| compound | symmetry | functional | mean bond length between the I site and its 5 nearest neighbours [Å] |
|---|---|---|---|
| C10H10I4N2Pt | C2/m, no. 12 | rVV10 | 3.022 |